We ran HSE06-D3(BJ)//r2SCAN+rVV10 on the reaction B(CH3)3(g) → B(CH3)2* + CH3* (dissociative adsorption) at two neighbouring top atoms (bare C and bare C) on otherwise hydrogen-terminated diamond(111) (A = 0.88 nm² per surface cell) (remark: r2SCAN+rVV10 missed its lab check on barriers; a spin crossing wasn't calculated) and found that its activation energy with respect to the adsorbed reactant is 0.39 eV, its activation energy for the back reaction is 2.46 eV and its energetic span δE, max(Ej − Ei) with state j after state i is 0.39 eV.
When the aqueous oxidation of the Ge-Ge bond of GeHF2-GeH3 (a cluster model of germanium) by HO2⁻ (3 further explicit waters, etchant at 1 mol/L, an alternative to the lowest path found, multistep oxidation) is calculated with PBE0-D3(BJ)/SMD//B3LYP-D4 (remark: this method missed its lab check; rough, as a constrained structure stands in for a saddle; ωB97M-V's barriers for Ge and SiGe are far above those from measured etch rates), the ΔG‡(25 °C, largest rise from reactants or any earlier minimum) is 104.1 kJ/mol.
We ran r2SCAN meta-GGA on antipolar orthorhombic (Pbca) Hf0.5Zr0.5O2 co-doped with 3.12 cat.% Sr and 6.25 cat.% Ta (0 GPa, Zr15Hf14Ta2SrO64 quasirandom supercell, single configuration) (remark: not checked against measurements) and found that its calculated energy gap (counting any defect levels) is 4.07 eV.
When HCHO adsorbed on Ru(0001) precovered with 2.5 acac per nm² (1.59 nm² cell, acac: acetylacetonate) is calculated with optB88-vdW//rev-vdW-DF2 (remark: the same calculation in rev-vdW-DF2 missed its lab check on clean surfaces; the clean surface's cell may differ in width), the weakening of adsorption relative to the clean surface (positive if weaker) is 0.09 eV.